Simulation summary

Q: What does PBEsol give for the (100) surface of actinium oxybromide [No. 129] (thickness t = 8.5 Å)?
A: The ionization energy is 5.50 eV.

Q: What does r2SCAN give for Sn substituting for As (8-fold site) in ordered SrAg2Sb0.5As1.5 [No. 21] (1 out of 9)?
A: The density of states within about 0.4 eV of the Fermi level is 0.253 states/eV per atom.

Q: What does HSE06 give for S substituting for Cl in a sheet of Y2GeCl2 (1 out of 14)?
A: The calculated widest gap near the Fermi level is 0.460 eV and the calculated gap between filled and empty levels is 0.000 eV.

Task: estimate the LDA result for Cd3STe2 [No. 156].
Answer: calculated gap between filled and empty levels 0.024 eV

Q: What does HSEsol give for Na2CdSiSe3S [No. 8]?
A: The hole mass (harmonic mean over directions) is 0.755 m_e and the energy of mixing from Na2CdSiSe4 and Na2CdSiS4 in the I-42m structure is 1.620 meV/atom.

Q: What does WC give for the (100) surface of Au-Cu compound Au4Cu3 [No. 139] (thickness t = 4.4 Å) (remark: doubtful)?
A: The density of states within about 0.2 eV of the Fermi level is 0.339 states/eV per atom.

Task: estimate the PBEsol result for ordered RbMg0.5Cd0.5F3 [No. 225].
Answer: volume 15.1 Å³/atom

Task: estimate the r2SCAN result for Ag substituting for Pt (site 2 of 3) in calcium platinum zinc silicide (Ca2Pt4ZnSi3) [No. 115] (1 out of 16).
Answer: substitution energy 1.71 eV

Task: estimate the LDA result for neutral antisite Sc on the Al sublattice (site 1 of 2) in Sc-Ag-Al compound Sc4AgAl3 [No. 47] (32-atom cell, μ_i = μ_i(pure element)) (remark: doubtful: it includes the strain energy of another functional's geometry).
Answer: formation energy 0.82 eV

Task: estimate the r2SCAN result for In substituting for Ga (site 1 of 5) in ordered Ga0.625Al0.375P0.375As0.625 [No. 156] (1 out of 15).
Answer: lattice constant a 3.956 Å, lattice constant c 26.06 Å, mean distance from the doped site to its 4 nearest neighbours 2.565 Å and change in volume per atom 0.956 %

Task: estimate the r2SCAN+SOC result for the (10-10) surface of HfPdAs [P-62m] (5.7 Å film).
Answer: work function 3.91 eV

Task: estimate the r2SCAN result for neutral antisite Ta on the Al sublattice (next to 8 Al, 3 Mo and 1 Ta) in Ta-Nb-Mo-Al compound TaNbMoAl9 [No. 8] (36-site supercell).
Answer: mean outward shift of the defect site's first shell of neighbours 0.013 Å and largest shift of a host atom 0.140 Å

Q: What does r2SCAN give for the (110) surface of TiNbWAl [P4mm] (6.9 Å film)?
A: The mean distance to the nearest neighbour is 2.715 Å, the distance between the film's outermost nuclei is 4.800 Å and the shortest distance between two atoms is 2.662 Å.

Task: estimate the r2SCAN result for the Co-Au-Ag-Sn compound Co2AuAgSn4 [No. 12].
Answer: elastic Debye temperature 261.6 K

Q: What does PBEsol give for the (11-20) surface of Co4PdNi [P3m1] (5.1 Å film)?
A: The mean distance to the nearest neighbour is 2.375 Å, the distance between the film's outermost nuclei is 4.271 Å and the shortest distance between two atoms is 2.328 Å.

Q: What does HSE06 give for the (010) surface of cesium gold cadmium oxide (Cs2AuCdO) [No. 11] (thickness t = 4.9 Å)?
A: The calculated band gap is 1.48 eV.

Task: estimate the r2SCAN result for N substituting for O (site 3 of 3) in disodium tellurite [No. 14] (1 out of 24).
Answer: net spin moment of the cell 1 μB and largest spin moment on one atom 0.660 μB

Q: What does N12-SX give for S substituting for Se in a sheet of Mg2SeI2 (1 out of 7)?
A: The ionization energy is 6.58 eV.

Q: What does LDA give for the (110) surface of Ni-In-Al compound Ni3InAl2 [No. 123] (thickness t = 6.2 Å)?
A: The work function is 4.82 eV.

Task: estimate the PBEsol result for the (11-20) surface of Cs4ZnAs2 [R-3m] (6.2 Å film).
Answer: ionization energy 1.76 eV

Q: What does vdW-DF-cx give for Ba2MnO4 [I4/mmm] (remark: not the ground state)?
A: The density of states within about 0.2 eV of the Fermi level is 0.192 states/eV per atom, the spin polarisation near the Fermi level is 99.88 % and the largest spin moment on one atom is 2.580 μB.

Task: estimate the PBEsol result for the (001) surface of LaBiO4 [C2/c] (10.3 Å film).
Answer: ionization energy 5.80 eV

Q: What does LDA give for Cl substituting for O (site 2 of 3) in alpha-BaZrP2O8 [C2/m] (1 in 32)?
A: The net spin moment of the cell is 0.958 μB and the largest spin moment on one atom is 0.312 μB.

Q: What does optB88-vdW give for the (100) surface of Mg-La-Sn compound MgLaSn [No. 129] (thickness t = 4.6 Å)?
A: The work function is 2.78 eV.

Q: What does r2SCAN+rVV10 give for Te substituting for As in Cu3AsS4 [No. 121] (1 out of 5)?
A: The density of states within about 0.4 eV of the Fermi level is 0.284 states/eV per atom.

Q: What does BEEF-vdW give for the (110) surface of indium gallium arsenide (InGa2As3) [No. 20] (thickness t = 16.5 Å)?
A: The electron affinity is 3.90 eV.

Q: What does PBEsol give for the Rh-Au-In compound Rh2AuIn [No. 123]?
A: The formation energy is -0.14 eV/atom.

Q: What does PBEsol give for the (10-10) surface of Sc-Al compound ScAl2 [No. 194] (thickness t = 9.2 Å)?
A: The work function is 3.74 eV.

Q: What does Stillinger-Weber (force field) give for ordered Hg0.2Zn0.8Se0.4S0.4Te0.2 [No. 6]?
A: The transverse speed of sound in a polycrystal is 2.194 km/s and the elastic Debye temperature is 255.9 K.

Q: What does PBEsol give for the Fe-Ir-Ga compound FeIr3Ga2 [No. 123]?
A: The lattice constant a is 2.993 Å, the lattice constant c is 9.046 Å, the density is 15.82 g/cm³, the mean distance to the nearest neighbour is 2.587 Å and the shortest distance between two atoms is 2.576 Å.

Task: estimate the rMS-RPBEl result for a (110) slab of Au-Zn-Ga compound AuZn2Ga (thickness: approx. 7 Å).
Answer: density of states within about 0.2 eV of the Fermi level 0.262 states/eV per atom

Q: What does r2SCAN give for Ag substituting for Cu (site 2 of 3) in Sr-Ca-Cu compound SrCa2Cu9 [No. 12] (1 out of 27)?
A: The substitution energy is 0.05 eV.